Computed values

Formula & Symmetry & Case & lab value & Theory & Remark & Result \\
\hline
Ni1 Pd2 Pt1 Si4 & Pm & biaxially strained by -2% in the (001) plane & - & r2SCAN meta-GGA & - & density of states within about 0.2 eV of the Fermi level 0.282 states/eV per atom \\
Hf1 Se4 Ta1 & C2/m & with the lattice vectors of HfVSe4 & - & DFT (PBE) & - & density of states within about 0.2 eV of the Fermi level 0.332 states/eV per atom \\
Lu1 Ni1 Pt1 Si2 & I4mm & - & - & SCAN & - & density of states within about 0.2 eV of the Fermi level 0.393 states/eV per atom \\
TiCrMo2N4 & P3m1 & at 2.5 GPa & - & DFT-LDA & - & density of states within about 0.2 eV of the Fermi level 0.464 states/eV per atom \\
1T-nickel ditelluride & P-3m1 & uniaxially strained by -2% along [0001] & - & DFT-LDA & - & density of states within about 0.2 eV of the Fermi level 0.504 states/eV per atom; mean Fermi velocity 6.158 10⁵ m/s; energy relative to the unstrained cell 2.296 meV/atom; uniaxial stress, positive in tension -1.548 GPa \\
Ag1 Cu1 In1 Pt1 & Pmmm & - & - & DFT (PBE) & - & density of states within about 0.2 eV of the Fermi level 0.390 states/eV per atom; mean Fermi velocity 7.194 10⁵ m/s \\
Ge2InSbTe5 & Cm & on the lattice of Ge2BiSbTe5 & - & rev-vdW-DF2 & - & density of states within about 0.2 eV of the Fermi level 0.177 states/eV per atom \\
Ni3Pd & Cmmm & at 8 GPa & - & DFT (PBE) & doubtful: the average over energy may be far from the value at the Fermi level itself, and can even change the other way & density of states within about 0.2 eV of the Fermi level 1.390 states/eV per atom \\
TaTi4C5 & R-3m & - & - & DFT (PBEsol) & - & density of states within about 0.2 eV of the Fermi level 0.220 states/eV per atom \\
Fe4 Hf1 Sc1 & F-43m & - & - & DFT (PBE) & - & density of states within about 0.2 eV of the Fermi level 0.669 states/eV per atom; spin polarisation near the Fermi level 18.70 %; largest spin moment on one atom 1.749 μB \\
C1 Ge3 & P3m1 & - & - & DFT (PBEsol) & - & density of states within about 0.2 eV of the Fermi level 0.176 states/eV per atom \\
Zr2NbO6 & P-3m1 & +3% biaxial strain in the (0001) plane & - & DFT (PBE) & - & density of states within about 0.2 eV of the Fermi level 0.657 states/eV per atom; mean in-plane stress, positive in tension 7.252 GPa \\
C2 Cr1 Ta1 & R-3m & - & - & WC & - & density of states within about 0.2 eV of the Fermi level 0.551 states/eV per atom; mean Fermi velocity 3.525 10⁵ m/s; spin polarisation near the Fermi level 31.67 %; largest spin moment on one atom 1.601 μB \\
ZrAl3-type Pd3In & I4/mmm & - & - & DFT (PBEsol) & doubtful & density of states within about 0.2 eV of the Fermi level 0.369 states/eV per atom \\
Ru2 Si2 Y1 & I4/mmm & - & - & DFT (PBE) & - & density of states within about 0.2 eV of the Fermi level 0.512 states/eV per atom \\
Al1 C1 Mn3 & Pm-3m & - & ordered moment 1.25 μB (perovskite type, for Mn) & PW91 & - & density of states within about 0.2 eV of the Fermi level 0.753 states/eV per atom; spin polarisation near the Fermi level -42.29 %; largest spin moment on one atom 1.265 μB \\
Al3V2As3 & R32 & no spin & - & DFT (PBE) & - & density of states within about 0.2 eV of the Fermi level 0.976 states/eV per atom \\
Ga2 N1 P1 & P3m1 & with the lattice vectors of Al2NP & - & DFT-LDA & - & density of states within about 0.2 eV of the Fermi level 0.084 states/eV per atom \\
B1 In1 N1 Sb1 & R3m & uniaxially strained by -1.5% along [11-20] & - & DFT (PBEsol) & - & density of states within about 0.2 eV of the Fermi level 0.124 states/eV per atom; energy relative to the unstrained cell 1.787 meV/atom; uniaxial stress, positive in tension -2.304 GPa \\
HfZrTi2N4 & Cmmm & +4.5% biaxial strain in the (001) plane, other dimensions held & - & r2SCAN meta-GGA & - & density of states within about 0.2 eV of the Fermi level 0.484 states/eV per atom; energy relative to the unstrained cell 80.99 meV/atom; mean in-plane stress, positive in tension 24.33 GPa \\
Hf1 S1 Te1 & - & nanosheet & - & DFT (PBEsol) & doubtful & density of states within about 0.2 eV of the Fermi level 0.230 states/eV per atom \\
Te4 Ti1 W1 & - & nanosheet & - & r2SCAN meta-GGA & - & density of states within about 0.2 eV of the Fermi level 0.499 states/eV per atom \\
WTi3Si4 & Pmm2 & - & - & DFT (PBE) & - & density of states within about 0.2 eV of the Fermi level 0.503 states/eV per atom \\
WSnSSe3 & P3m1 & - & - & PBE+D3(BJ) & - & density of states within about 0.2 eV of the Fermi level 0.358 states/eV per atom \\
C2 Nb1 Si1 & P3m1 & - & - & DFT (PBEsol) & - & density of states within about 0.2 eV of the Fermi level 0.590 states/eV per atom; mean Fermi velocity 3.031 10⁵ m/s; shear modulus (Hill average) 87.59 GPa; Young's modulus (Hill average) 229.2 GPa; elastic constant C11 349.6 GPa; elastic constant C12 126.7 GPa \\
Mn5 Sn2 Ti1 & Amm2 & (100) biaxial strain, ε∥ = +3%, ε⊥ = 0 & - & DFT (PBE) & doubtful & density of states within about 0.2 eV of the Fermi level 0.896 states/eV per atom; spin polarisation near the Fermi level -10.50 %; largest spin moment on one atom 2.510 μB; energy relative to the unstrained cell 19.80 meV/atom; mean in-plane stress, positive in tension 6.550 GPa \\
Cu2 Ni1 Sn1 & F-43m & P = 10 GPa & - & DFT (PBE) & - & density of states within about 0.2 eV of the Fermi level 0.363 states/eV per atom; mean Fermi velocity 8.829 10⁵ m/s \\
Mo1 S4 V1 & P-6m2 & biaxially strained by -3.6% in the (0001) plane & - & PBE+D3(BJ) & - & density of states within about 0.2 eV of the Fermi level 0.381 states/eV per atom; spin polarisation near the Fermi level -12.91 %; largest spin moment on one atom 0.401 μB; energy relative to the unstrained cell 36.42 meV/atom; mean in-plane stress, positive in tension -10.13 GPa \\
C1 Si7 & P-43m & biaxially strained by -3% in the (001) plane & - & r2SCAN meta-GGA & - & density of states within about 0.2 eV of the Fermi level 0.048 states/eV per atom; energy relative to the unstrained cell 21.75 meV/atom; mean in-plane stress, positive in tension -7.059 GPa \\
LaYPt4Si4 & Cmmm & -1% uniaxial strain along [100] & - & r2SCAN meta-GGA & - & density of states within about 0.2 eV of the Fermi level 0.347 states/eV per atom; energy relative to the unstrained cell 0.393 meV/atom; uniaxial stress, positive in tension -0.607 GPa \\
ordered W0.5Mo0.5 & Cmmm & - & - & WC & - & density of states within about 0.2 eV of the Fermi level 0.542 states/eV per atom \\
O2 Sn1 Zn1 & P-4m2 & - & - & r2SCAN meta-GGA & - & density of states within about 0.2 eV of the Fermi level 0.058 states/eV per atom \\